* Be4SO3 [Cm]: RPA@r2SCAN (remark: doubtful: it includes the strain energy of another functional's geometry) ΔH$_{mix}$ relative to BeO (P63mc) and BeS (P63mc) 295.4 meV/atom
* orthorhombic Be$_3$SO$_2$ [Cmc2$_1$, orthorhombic]: RPA@r2SCAN ΔH$_{mix}$ relative to BeO (P63mc) and BeS (P63mc) 210.3 meV/atom